r²SCAN+rVV10//rev-vdW-DF2 predicts that *IrCl(CO)3 + *O → *IrCl(CO)2 + *CO2 on Ir(111) (remark: the same calculation in rev-vdW-DF2 missed its lab check; the saddle is only one stage's, and another may be higher; DFT didn't follow the whole path) has an Ea relative to separately adsorbed reactants of 1.29 eV.
ωB97X-D3(BJ) gives the reactant complex of the gas-phase oxidative addition Ru(chd)(CO)2 + HCl → RuH(chd)Cl(CO)2 (singlet; chd: 1,3-cyclohexadiene) an entropy relative to the separated reactants at 298 K and 1 bar of -130.8 J/(mol K) and a sum of Hirshfeld charges on the atoms of the first reactant of -0.16 e.
r²SCAN gives an In atom (bonded to 6 O at 2.13 to 2.36 Å) in In-Zn-O in the amorphous phase (In:Zn at. ratio 1:1) (no defects, quench #2) (remark: such values missed their lab check, which had only other elements; a learned potential made the glass) a C_Q (e²qQ/h) of ¹¹⁵In of -205 MHz and an asymmetry parameter of the nuclear quadrupole interaction of 0.26.
rev-vdW-DF2 predicts that the reaction Al(N(CH3)2)(iPr-amd)* → Al(iPr-amd)* + N(CH3)2* on Al/Ni-terminated NiAl(110) (iPr-amd: N,N'-diisopropylacetamidinate) (remark: the saddle has no imaginary mode on a rigid slab; the saddle is mainly another motion than the bond's breaking) has an Al-N separation at the saddle point for the dissociating bond of 3.09 Å, a net charge on the adsorbate at the saddle point (Bader partitioning) of 0.27 e and a ZPE(TS) − ZPE(reactant state) of -0.05 eV.
rev-vdW-DF2//r²SCAN+rVV10 gives the reaction HfCp(NMe2)3 → C11H22HfN3* + H* (by C-H scission; HfCp(NMe2)3 = (cyclopentadienyl)tris(dimethylamido)hafnium) at a full inhibitor layer of trimethylamine (bound by NMe3 → C3H8N* + ½ H2; 3.2 per nm²) on pristine Ru(0001) (1.57 nm² supercell) (remark: not checked against measurements; an unconfirmed saddle; the inhibitors move aside, over an unknown barrier) a ΔETS (vs. separated reactants) of 0.83 eV, an activation barrier from the adsorbed state of 1.54 eV and a ΔETS = ETS(with inhibitor) − ETS(without inhibitor), best site on each surface of 3.16 eV.
PBEsol + Boltzmann transport with a constant relaxation time gives LuMo6Se8 in #148 (DFT-r2SCAN optimised crystal structure) (remark: the same calculation in r2SCAN missed its lab check on Hall coefficients for a constant mean free path; the mean Hall coefficient's sign depends on the scattering that is assumed; so anisotropic that a polycrystal's value can lie far from the mean) an ordinary RH (B ∥ a, B → 0, 295 K) of 12.1 ×10⁻¹⁰ m³/C, a normal Hall coefficient at 295 K in a weak magnetic field parallel to c (negative for n-type conduction) of 14.1 ×10⁻¹⁰ m³/C and a direction-averaged ordinary low-field Hall coefficient RH at 295 K (negative for electrons) of 12.8 ×10⁻¹⁰ m³/C.
r²SCAN gives H at an interstitial site paired with Ga substituting for In in c-In2O3 (charge +1, C1 symmetry, local vibrational mode: the 3rd highest of 4, a bend or wag of H across its bond to O) a H→D isotope shift of the defect's harmonic vibrational frequency of -242.9 cm-1, a harmonic isotopic frequency ratio ω_H/ωD (D substituted for the H atom of the defect) of 1.365 and a ¹⁶O → ¹⁸O isotope shift of the harmonic frequency for an O atom 0.98 Å from the defect H atom of -2.0 cm-1.
LAK with a full core hole on r²SCAN geometries predicts that an O atom (of a hydroxyl; neighbours Zn at 2.02 Å (which has 4 O), Zn at 2.12 Å (4 O), In at 2.15 Å (5 O); H at 0.978 Å; 0.98 Å from the defect) at interstitial H (charge +1; as a hydroxyl; nearest metals Zn at 2.3 Å, Zn at 2.4 Å, In at 2.6 Å, Zn at 2.7 Å and Ga at 2.9 Å) in amorphous InGaZnO4 of low density (4.75 g/cm³) (1 eV broadening, energy scale calibrated to ZnO's measured peak) (remark: such values missed their lab check; a learned potential made the glass) has an O K-edge absorption onset at a cross section of 0.25 Mb of 533.69 eV, a normalized first moment of the O K-edge XAS spectrum over 528–548 eV of 539.49 eV, a 1st peak energy in O K-XANES (of 2 peaks) of 535.8 eV and an E_peak (O K-edge XAS, 2nd of 2 peaks) of 539.1 eV.